Computed values

Compound & System & Functional & Remark & Result \\
\hline
polar Pca2₁ ZrO2 containing La on 6.25% of cation sites together with compensating O-site vacancies on 1.56% of O sites & (001) film at 0% biaxial strain, one quasi-random Zr30La2O63 cell, lowest unconstrained path found for polarization reversal in 32 formula units & HSE06 on r2SCAN+rVV10 geometries & - & computed bandgap (at the transition state) 5.3 eV \\
wurtzite GaN co-doped with Li (12.5% of cation sites) and Ta (12.5% of cation sites) & stress-free, one quasi-random Ga36Li6Ta6N48 cell & r2SCAN+rVV10 & the same calculation in HSE06 missed its lab check & computed bandgap (counting any defect levels) 0.8 eV \\